Computed values

Formula  Symmetry  Case  Method  Remark  E_f [eV]
ScInAl2O6  No. 164  neutral native Al interstitial, 30-atom cell, from the pure elements  SevenNet-0 (machine-learned potential)  -  4.6
GeSnO4  No. 14  neutral vacancy on the Sn sublattice, 36-atom cell, from the pure elements  DFT-PBE  -  10.8
In2Ga3N5  No. 160  neutral vacancy on the N sublattice (site 5 of 5), 30-atom cell, from the pure elements  DFT-PBE  doubtful: it includes the strain energy of another functional's geometry  2.9
YSc5N6  No. 12  neutral vacancy on the N sublattice (next to 6 Sc), 36-atom cell, from the pure elements  DFT (r2SCAN)  -  4.0